DFT results

formula	space group	system	functional	remark	intrinsic resistivity at 300 K [μΩ-cm]
Ir7In	Fm-3m, No. 225	-	DFT (PBEsol)	-	8.3
Hf2Al	P63/mmc	-	DFT (r2SCAN)	-	43.4
CoNi2RhAl4	Pmmm	-	DFT (PBEsol)	-	10.6
La2PdCuAl4	Amm2, No. 38	-	DFT (PBEsol)	-	36.6
Ti3Nb2Zn	Cmmm, No. 65	-	DFT (PBEsol)	doubtful	69.8
VNiAs	P-62m, No. 189	-	DFT (PBEsol)	-	73.7
Pd3Ni3GeSi2	P-6, No. 174	-	DFT (r2SCAN)	-	18.3
AgCuAl2	Cmme, No. 67	on the lattice of IrCuAl2	DFT (PBEsol)	-	10.9
Ca2IrSi	Amm2, No. 38	-	DFT (r2SCAN)	-	26.4
Zr2CN	P3m1	-	DFT (r2SCAN)	-	19.3
LaCoC2	Amm2, No. 38	-	DFT (PBEsol)	doubtful	73.9
CoAuIn3	P3m1, No. 156	-	DFT (PBEsol)	-	11.7
Ge3C	R3m, No. 160	-	DFT (r2SCAN)	doubtful	60.8
NbMo	C2/m, No. 12	-	DFT (PBEsol)	-	5.8
Ta2MoW5	P-4m2	-	DFT (PBEsol)	-	5.1
MgZrCu	P4/nmm, No. 129	on the lattice of MgZrAg	DFT (PBEsol)	-	21.1
YCuIn	C2/m, No. 12	-	DFT (r2SCAN)	-	31.7
Ta3W2V	P4/mmm	-	DFT (r2SCAN)	-	13.9
Sc3Ru2Ni	P4/mmm, No. 123	-	DFT (PBEsol)	-	6.6
AgCuAl4	P3m1, No. 156	-	DFT (PBEsol)	-	5.3
TaHfWMo	F-43m	on the lattice of TaNbWMo	DFT (PBEsol)	-	9.2
Ca2Zn3	P-3m1, No. 164	-	DFT (r2SCAN)	-	16.2
TaTiZnGa	I-4m2, No. 119	on the lattice of ZrTiZnGa	DFT (r2SCAN)	-	29.7
Ti3NbRu4	Pmmm	-	DFT (PBEsol)	-	13.7